When the reaction Nb(N(CH3)2)5(g) + 2 SiH3CH3(g) → NbSi2(s) + 5 CH3NCH2(g) + 9/2 H2(g) + 2 CH4(g) is calculated with r2SCAN+rVV10//rev-vdW-DF2 (remark: this method missed its lab check, putting depositions too far uphill), the electronic energy of reaction is 4.78 eV, the free energy change of the reaction at 200 °C, 1 bar of each gas is -1.65 eV, the free energy change of the reaction at 300 °C, 1 bar of each gas is -2.81 eV and the free energy change of the reaction at 400 °C, 1 bar of each gas is -3.98 eV.
We ran RPBE//rev-vdW-DF2 on the reaction MoOF4(g) + 2 Al(CH3)3(g) → Mo(s) + 2 Al(CH3)F2(g) + CO(g) + 3 CH4(g) (remark: this method missed its lab check, putting depositions too far uphill) and found that its electronic energy of reaction is -3.99 eV, its free energy change of the reaction at 200 °C, 1 bar of each gas is -5.65 eV, its free energy change of the reaction at 300 °C, 1 bar of each gas is -5.99 eV and its free energy change of the reaction at 400 °C, 1 bar of each gas is -6.32 eV.
We ran optB88-vdW//rev-vdW-DF2 on the reaction 2 Ni(iPr-dad)2(g) + 1/2 Si2Cl6(g) → Ni2Si(s) + 2 iPr-dad(g) + 2 CH3CHCH2(g) + 2 CH2CCH2(g) + 4 HCN(g) + 5/2 H2(g) + 3 HCl(g) (iPr-dad: 1,4-diisopropyl-1,4-diazabutadiene) (remark: this method missed its lab check, putting depositions too far uphill) and found that its electronic energy of reaction is 13.70 eV, its free energy change of the reaction at 200 °C, 1 bar of each gas is 1.85 eV, its free energy change of the reaction at 300 °C, 1 bar of each gas is -0.27 eV and its free energy change of the reaction at 400 °C, 1 bar of each gas is -2.39 eV.
We ran optB88-vdW//rev-vdW-DF2 on the reaction Rh(CH2CHCH2)3(g) + 21/2 H2(g) → Rh(s) + 9 CH4(g) (remark: this method missed its lab check, putting depositions too far uphill) and found that its electronic energy of reaction is -10.36 eV, its free energy change of the reaction at 200 °C, 1 bar of each gas is -7.87 eV, its free energy change of the reaction at 300 °C, 1 bar of each gas is -7.66 eV and its free energy change of the reaction at 400 °C, 1 bar of each gas is -7.41 eV.
When the reaction Ru(CH2CHCHCH2)(CO)3(g) + 11 O3(g) → Ru(s) + 4 CO2(g) + 3 CO(g) + 11 O2(g) + 3 H2O(g) is calculated with rev-vdW-DF2 (remark: this method missed its lab check, putting depositions too far uphill), the electronic energy of reaction is -35.18 eV, the free energy change of the reaction at 200 °C, 1 bar of each gas is -41.30 eV, the free energy change of the reaction at 300 °C, 1 bar of each gas is -42.58 eV and the free energy change of the reaction at 400 °C, 1 bar of each gas is -43.83 eV.
We ran RPBE//rev-vdW-DF2 on the reaction Co(CO)3(NO)(g) + 2 SiH3N(CH3)2(g) → CoSi2(s) + CH3NCH2(g) + HCN(g) + 4 CO(g) + 6 H2(g) + 1/2 N2(g) (remark: this method missed its lab check, putting depositions too far uphill) and found that its electronic energy of reaction is 3.96 eV, its free energy change of the reaction at 200 °C, 1 bar of each gas is -2.95 eV, its free energy change of the reaction at 300 °C, 1 bar of each gas is -4.15 eV and its free energy change of the reaction at 400 °C, 1 bar of each gas is -5.36 eV.
When WSi2(s) formation via WCl6(g) + 5 SiH2Cl2(g) → WSi2(s) + 3 SiCl2(g) + 10 HCl(g) is calculated with RPBE//rev-vdW-DF2 (remark: this method missed its lab check, putting depositions too far uphill), the electronic energy of reaction is 6.70 eV, the free energy change of the reaction at 200 °C, 1 bar of each gas is 1.78 eV, the free energy change of the reaction at 300 °C, 1 bar of each gas is 0.83 eV and the free energy change of the reaction at 400 °C, 1 bar of each gas is -0.12 eV.
We ran RPBE//rev-vdW-DF2 on the reaction Ti(N(CH3)2)4(g) + Si2H6(g) → TiSi2(s) + 4 CH3NCH2(g) + 5 H2(g) (remark: this method missed its lab check, putting depositions too far uphill) and found that its electronic energy of reaction is 3.86 eV, its free energy change of the reaction at 200 °C, 1 bar of each gas is -1.18 eV, its free energy change of the reaction at 300 °C, 1 bar of each gas is -2.07 eV and its free energy change of the reaction at 400 °C, 1 bar of each gas is -2.97 eV.
We ran optB88-vdW//rev-vdW-DF2 on the reaction Co(tmeda)Cl2(g) + SiCl4(g) + 3 H2(g) → CoSi(s) + tmeda(g) + 6 HCl(g) (tmeda: tetramethylethylenediamine) (remark: this method missed its lab check, putting depositions too far uphill) and found that its electronic energy of reaction is 2.99 eV, its free energy change of the reaction at 200 °C, 1 bar of each gas is 1.45 eV, its free energy change of the reaction at 300 °C, 1 bar of each gas is 1.15 eV and its free energy change of the reaction at 400 °C, 1 bar of each gas is 0.84 eV.
When the reaction TiF4(g) + 5/2 [AlI3]2(g) + 7/2 H2(g) → TiAl(s) + 4 AlFI2(g) + 7 HI(g) is calculated with r2SCAN+rVV10//rev-vdW-DF2 (remark: this method missed its lab check, putting depositions too far uphill), the electronic energy of reaction is 9.45 eV, the free energy change of the reaction at 200 °C, 1 bar of each gas is 5.96 eV, the free energy change of the reaction at 300 °C, 1 bar of each gas is 5.30 eV and the free energy change of the reaction at 400 °C, 1 bar of each gas is 4.66 eV.
When the reaction NiCp(NO)(g) + 2 SiH3N(CH3)2(g) → NiSi2(s) + 2 CH3NCH2(g) + 2 C2H2(g) + CO(g) + 9/2 H2(g) + 1/2 N2(g) is calculated with RPBE//rev-vdW-DF2 (remark: this method missed its lab check, putting depositions too far uphill), the electronic energy of reaction is 4.42 eV, the free energy change of the reaction at 200 °C, 1 bar of each gas is -0.94 eV, the free energy change of the reaction at 300 °C, 1 bar of each gas is -1.88 eV and the free energy change of the reaction at 400 °C, 1 bar of each gas is -2.84 eV.
We ran RPBE//rev-vdW-DF2 on the reaction 6 Pt(CH2CHCH2)2(g) + 5 SiH3N(CH3)2(g) → Pt6Si5(s) + 12 CH3CHCH2(g) + 4 HN(CH3)2(g) + CH3NCH2(g) (remark: this method missed its lab check, putting depositions too far uphill) and found that its electronic energy of reaction is -16.09 eV, its free energy change of the reaction at 200 °C, 1 bar of each gas is -20.18 eV, its free energy change of the reaction at 300 °C, 1 bar of each gas is -21.20 eV and its free energy change of the reaction at 400 °C, 1 bar of each gas is -22.20 eV.
When the reaction 3 Mo(PF3)6(g) + 2 SiH2Cl2(g) → Mo3Si(s) + SiCl4(g) + 18 PF3(g) + 2 H2(g) is calculated with optB88-vdW//rev-vdW-DF2 (remark: this method missed its lab check, putting depositions too far uphill), the electronic energy of reaction is 8.31 eV, the free energy change of the reaction at 200 °C, 1 bar of each gas is -5.24 eV, the free energy change of the reaction at 300 °C, 1 bar of each gas is -7.77 eV and the free energy change of the reaction at 400 °C, 1 bar of each gas is -10.26 eV.
We ran r2SCAN+rVV10//rev-vdW-DF2 on the reaction Ir(cod)Cp(g) + 13 NH3(g) → Ir(s) + 13 HCN(g) + 43/2 H2(g) (cod: 1,5-cyclooctadiene) (remark: this method missed its lab check, putting depositions too far uphill) and found that its electronic energy of reaction is 30.56 eV, its free energy change of the reaction at 200 °C, 1 bar of each gas is 12.19 eV, its free energy change of the reaction at 300 °C, 1 bar of each gas is 9.40 eV and its free energy change of the reaction at 400 °C, 1 bar of each gas is 6.55 eV.
When the reaction 21 CuAl2(s) + Cu(hfac)2(g) → 4/3 Al2O3(s) + 10/3 Al4C3(s) + 4 AlF3(s) + 22 CuAl(s) + H2(g) (hfac: hexafluoroacetylacetonate) is calculated with r2SCAN+rVV10//rev-vdW-DF2 (remark: this method missed its lab check, putting depositions too far uphill), the electronic energy of reaction is -57.48 eV, the free energy change of the reaction at 200 °C, 1 bar of each gas is -55.45 eV, the free energy change of the reaction at 300 °C, 1 bar of each gas is -54.91 eV and the free energy change of the reaction at 400 °C, 1 bar of each gas is -54.37 eV.
When the reaction 7 AlH3(N(CH3)3)(g) + Ta(CH3)3Cl2(g) → Al3Ta(s) + 3 AlH2(CH3)(g) + AlHCl2(g) + 7 N(CH3)3(g) + 7 H2(g) is calculated with r2SCAN+rVV10//rev-vdW-DF2 (remark: this method missed its lab check, putting depositions too far uphill), the electronic energy of reaction is 1.55 eV, the free energy change of the reaction at 200 °C, 1 bar of each gas is -5.29 eV, the free energy change of the reaction at 300 °C, 1 bar of each gas is -6.59 eV and the free energy change of the reaction at 400 °C, 1 bar of each gas is -7.89 eV.
We ran optB88-vdW//rev-vdW-DF2 on the reaction Pt(CH3)3Cp(g) + 2 SiH3Cl(g) → PtSi(s) + CpH(g) + SiCl2(g) + 3/2 C2H4(g) + 4 H2(g) (remark: this method missed its lab check, putting depositions too far uphill) and found that its electronic energy of reaction is 0.11 eV, its free energy change of the reaction at 200 °C, 1 bar of each gas is -2.92 eV, its free energy change of the reaction at 300 °C, 1 bar of each gas is -3.46 eV and its free energy change of the reaction at 400 °C, 1 bar of each gas is -4.00 eV.
When the reaction TaBr5(g) + 13/4 SiHCl3(g) + 13/4 H2(g) → TaSi2(s) + 5/4 SiBr4(g) + 39/4 HCl(g) is calculated with RPBE//rev-vdW-DF2 (remark: this method missed its lab check, putting depositions too far uphill), the electronic energy of reaction is 6.03 eV, the free energy change of the reaction at 200 °C, 1 bar of each gas is 3.76 eV, the free energy change of the reaction at 300 °C, 1 bar of each gas is 3.30 eV and the free energy change of the reaction at 400 °C, 1 bar of each gas is 2.85 eV.
When the overall reaction MoF5(g) + (13/8) Si2H6(g) = MoSi2(s) + (5/4) SiF4(g) + (39/8) H2(g) is calculated with rev-vdW-DF2 (remark: this method missed its lab check, putting depositions too far uphill), the electronic energy of reaction is -7.81 eV, the free energy change of the reaction at 200 °C, 1 bar of each gas is -9.25 eV, the free energy change of the reaction at 300 °C, 1 bar of each gas is -9.52 eV and the free energy change of the reaction at 400 °C, 1 bar of each gas is -9.79 eV.
We ran RPBE//rev-vdW-DF2 on the reaction 3 Ni(CH2CHCH2)2(g) + SiH4(g) → Ni3Si(s) + 5 CH3CHCH2(g) + CH2CCH2(g) (remark: this method missed its lab check, putting depositions too far uphill) and found that its electronic energy of reaction is -4.96 eV, its free energy change of the reaction at 200 °C, 1 bar of each gas is -6.54 eV, its free energy change of the reaction at 300 °C, 1 bar of each gas is -6.93 eV and its free energy change of the reaction at 400 °C, 1 bar of each gas is -7.30 eV.
We ran rev-vdW-DF2 on the reaction Ru(tmm)(CO)3(g) + 4 SiH2I2(g) → RuSi(s) + SiI4(g) + 2 C2H4(g) + 2 SiI2(g) + 3 CO(g) + 3 H2(g) (tmm: trimethylenemethane) (remark: this method missed its lab check, putting depositions too far uphill) and found that its electronic energy of reaction is 3.80 eV, its free energy change of the reaction at 200 °C, 1 bar of each gas is -0.37 eV, its free energy change of the reaction at 300 °C, 1 bar of each gas is -1.18 eV and its free energy change of the reaction at 400 °C, 1 bar of each gas is -1.99 eV.
When the reaction 5 Al(CH3CH(CH2)CH3)3(g) + TiCpCl3(g) → Al3Ti(s) + AlCp(g) + AlCl3(g) + 15 CH3C(CH2)CH3(g) + 15/2 H2(g) is calculated with RPBE//rev-vdW-DF2 (remark: this method missed its lab check, putting depositions too far uphill), the electronic energy of reaction is 7.56 eV, the free energy change of the reaction at 200 °C, 1 bar of each gas is -7.59 eV, the free energy change of the reaction at 300 °C, 1 bar of each gas is -10.27 eV and the free energy change of the reaction at 400 °C, 1 bar of each gas is -12.96 eV.
When the reaction 2 CuAl2(s) + Al(CH3)2Cl(g) → 2/3 Al4C3(s) + 1/3 AlCl3(s) + 2 CuAl(s) + 3 H2(g) is calculated with r2SCAN+rVV10//rev-vdW-DF2 (remark: this method missed its lab check, putting depositions too far uphill), the electronic energy of reaction is -0.48 eV, the free energy change of the reaction at 200 °C, 1 bar of each gas is -1.47 eV, the free energy change of the reaction at 300 °C, 1 bar of each gas is -1.56 eV and the free energy change of the reaction at 400 °C, 1 bar of each gas is -1.67 eV.
We ran r2SCAN+rVV10//rev-vdW-DF2 on 2 Ru(CO)5 (g) + 6 SiH2I2 (g) → Ru2Si3 (s) + 3 SiI4 (g) + 10 CO (g) + 6 H2 (g) (remark: this method missed its lab check, putting depositions too far uphill) and found that its electronic energy of reaction is 3.74 eV, its free energy change of the reaction at 200 °C, 1 bar of each gas is -3.14 eV, its free energy change of the reaction at 300 °C, 1 bar of each gas is -4.43 eV and its free energy change of the reaction at 400 °C, 1 bar of each gas is -5.72 eV.
When the reaction 6 Al(CH3CH(CH2)CH3)3(g) + 1/2 [ScCl3]2(g) → Al3Sc(s) + 3 Al(CH3CH(CH2)CH3)2Cl(g) + 12 CH3C(CH2)CH3(g) + 6 H2(g) is calculated with r2SCAN+rVV10//rev-vdW-DF2 (remark: this method missed its lab check, putting depositions too far uphill), the electronic energy of reaction is 9.29 eV, the free energy change of the reaction at 200 °C, 1 bar of each gas is -2.63 eV, the free energy change of the reaction at 300 °C, 1 bar of each gas is -4.75 eV and the free energy change of the reaction at 400 °C, 1 bar of each gas is -6.88 eV.
We ran optB88-vdW//rev-vdW-DF2 on the reaction RhH(PF3)4(g) + Al(CH3)3(g) → RhAl(s) + 4 PF3(g) + C2H6(g) + CH4(g) (remark: this method missed its lab check, putting depositions too far uphill) and found that its electronic energy of reaction is -1.42 eV, its free energy change of the reaction at 200 °C, 1 bar of each gas is -4.01 eV, its free energy change of the reaction at 300 °C, 1 bar of each gas is -4.52 eV and its free energy change of the reaction at 400 °C, 1 bar of each gas is -5.02 eV.
We ran r2SCAN+rVV10//rev-vdW-DF2 on the reaction IrF6(g) + 5/2 SiH3Cl(g) → IrSi(s) + 3/2 SiF4(g) + 5/2 H2(g) + 5/2 HCl(g) (remark: this method missed its lab check, putting depositions too far uphill) and found that its electronic energy of reaction is -13.85 eV, its free energy change of the reaction at 200 °C, 1 bar of each gas is -15.48 eV, its free energy change of the reaction at 300 °C, 1 bar of each gas is -15.80 eV and its free energy change of the reaction at 400 °C, 1 bar of each gas is -16.12 eV.
We ran optB88-vdW//rev-vdW-DF2 on the reaction Ni(CH2CHCH2)2(g) + 3 AlH(CH3)2(g) → NiAl3(s) + 6 C2H2(g) + 19/2 H2(g) (remark: this method missed its lab check, putting depositions too far uphill) and found that its electronic energy of reaction is 12.76 eV, its free energy change of the reaction at 200 °C, 1 bar of each gas is 4.67 eV, its free energy change of the reaction at 300 °C, 1 bar of each gas is 3.32 eV and its free energy change of the reaction at 400 °C, 1 bar of each gas is 1.96 eV.
We ran RPBE//rev-vdW-DF2 on the reaction 1/2 [Cu(iPr-amd)]2(g) + 3 Al(CH3)3(g) + 7/2 H2(g) → CuAl2(s) + Al(iPr-amd)(CH3)2(g) + 7 CH4(g) (iPr-amd: N,N'-diisopropylacetamidinate) (remark: this method missed its lab check, putting depositions too far uphill) and found that its electronic energy of reaction is -7.27 eV, its free energy change of the reaction at 200 °C, 1 bar of each gas is -6.62 eV, its free energy change of the reaction at 300 °C, 1 bar of each gas is -6.62 eV and its free energy change of the reaction at 400 °C, 1 bar of each gas is -6.59 eV.
We ran RPBE//rev-vdW-DF2 on the reaction 37/2 Mo(s) + Mo(C6H6)(CO)3(g) → 9 Mo2C(s) + 3/2 MoO2(s) + 3 H2(g) (remark: this method missed its lab check, putting depositions too far uphill) and found that its electronic energy of reaction is -5.99 eV, its free energy change of the reaction at 200 °C, 1 bar of each gas is -7.31 eV, its free energy change of the reaction at 300 °C, 1 bar of each gas is -7.40 eV and its free energy change of the reaction at 400 °C, 1 bar of each gas is -7.50 eV.